First-principles data

amorphous In-Ga-Zn oxide (In:Ga:Zn = 2:3:1), H atom (neighbours Ga at 1.54 Å (which has 3 O); nearest O at 2.64 and 2.77 Å) at an O vacancy with one H 2.3 Å away (charge 0; as H on metal; the missing O was bonded to 2 Ga and 1 Zn; the metals nearest to the vacant site are Ga at 1.6 Å, Zn at 2.6 Å, Ga at 2.9 Å, Zn at 3.4 Å and Ga at 3.4 Å) by HSE06 on r²SCAN geometries (remark: not checked against measurements; a learned potential made the glass; this form is never the stable one in HSE06) -> isotropic ¹H hyperfine coupling 29.1 MHz, principal ¹H hyperfine value (smallest in size) 25.2 MHz, principal ¹H hyperfine value (middle in size) 26.3 MHz, principal ¹H hyperfine value (largest in size) 35.9 MHz
amorphous InGaZnO4 quenched at 270 K/ps, H that isn't a hydroxyl's at an O vacancy holding one H (charge 0; with one electron trapped on metals) by HSE06 on r²SCAN geometries (remark: not checked against measurements; a learned potential made the glass; such forms are almost never the stable ones; some sites may ionize in a larger cell; some sites aren't minima in HSE06; some sites have a separate and much higher structure than the next lower charge's) -> isotropic ¹H hyperfine coupling (mean over the 4 sites where it's bonded to 2 Zn) 34 MHz
amorphous oxide of Ga and Zn in the atomic ratio 5:1, H atom (neighbours Ga at 1.52 Å (which has 3 O); nearest O at 2.62 and 2.70 Å) at an O vacancy holding one H (charge 0; as H on metal; the missing O was bonded to 3 Ga; nearest metals Ga at 1.5 Å, Ga at 2.9 Å, Ga at 3.1 Å, Ga at 3.2 Å and Ga at 3.3 Å) by DFT-r2SCAN (remark: not checked against measurements; a learned potential made the glass; this form is never the stable one in HSE06) -> isotropic ¹H hyperfine coupling 1.6 MHz, principal ¹H hyperfine value (smallest in size) 0.4 MHz, principal ¹H hyperfine value (middle in size) 1.1 MHz, principal ¹H hyperfine value (largest in size) 3.3 MHz